First-principles data

| compound | symmetry | case | method | remark | formation energy [eV/atom] | lab value |
|---|---|---|---|---|---|---|
| MoSSe | P-3m1 | - | DFT-LDA | - | -0.91 | - |
| triclinic Te4Se5 | P1, #1 | P1 configuration, 44% heteroatomic pairs | PBE+D3 | doubtful: it includes the strain energy of another functional's geometry | 0.03 | - |
| LiV3O2F6 | P21/c | - | PBE+U | - | -3.06 | - |
| MgSiN2 | R3m | - | DFT (PBE) | doubtful: it includes the strain energy of another functional's geometry | -0.82 | - |
| orthorhombic W2CoNi | Pmmm, #47 | - | DFT (PBEsol) | doubtful: it includes the strain energy of another functional's geometry | 0.05 | - |
| monoclinic Ta3Ti2C5 | C2/m, #12 | - | MS2 | doubtful: it includes the strain energy of another functional's geometry | -0.77 | - |
| ScGeSbTe4 | I-4m2 | - | BLYP | doubtful: it includes the strain energy of another functional's geometry | -0.27 | - |
| SbNbC2 | P63mc | - | DFT (PBE) | - | 0.64 | - |
| hexagonal WC | - | - | DFT-LDA | - | -0.24 | formation enthalpy = -38.07 kJ/mol, or -0.1973 eV/atom (298 K) |
| trigonal Bi4Nb2Te5Se | P3m1, #156 | - | PBE+D3(BJ) | - | -0.09 | - |
| monoclinic Co3PdSiGe | Pm, #6 | - | revPBE | doubtful: it includes the strain energy of another functional's geometry | -0.21 | - |
| fergusonite LuTaO4 | C2/c, #15 | - | WC | - | -3.48 | - |